compound & case & theory & remark & O K-edge absorption onset shift relative to the same atom without the defect [eV] & O K-edge XAS centroid shift vs. the same atom in the defect-free structure [eV] \\
\hline
amorphous InGaZnO4 of low density (4.75 g/cm³) & O atom (neighbours Zn at 1.91 Å (which has 3 O), In at 2.10 Å (5 O), In at 2.10 Å (4 O); 2.87 Å from the defect) at an O vacancy (charge 0; the missing O was bonded to 2 In, 1 Ga and 1 Zn; nearest metals Zn at 1.8 Å, Ga at 1.9 Å, In at 2.6 Å, In at 2.6 Å and Ga at 3.3 Å) & LAK with a full core hole on r²SCAN geometries & such values missed their lab check; a learned potential made the glass & -0.08 & 0.12 \\
In-Ga-Zn oxide (amorphous, 1:4:1 metal atomic ratio) & O atom (neighbours Ga at 1.86 Å (which has 5 O), Ga at 1.86 Å (3 O); 3.15 Å from the defect) at an O vacancy (charge 0; the missing O was bonded to 3 Ga; nearest metals Ga at 1.5 Å, Ga at 1.7 Å, Ga at 2.5 Å, Ga at 3.3 Å and Ga at 3.5 Å) & r²SCAN with half a core hole & such values missed their lab check; a learned potential made the glass & -0.77 & -0.06 \\